Calculated properties

According to binary-encounter-Bethe (BEB) theory on G0W0 levels//ωB97X-D3(BJ), gaseous Si(OH)(OMe)3 (name: hydroxytrimethoxysilane) (remark: not checked against measurements) has an electron energy at the peak of the ionisation cross section of 84 eV.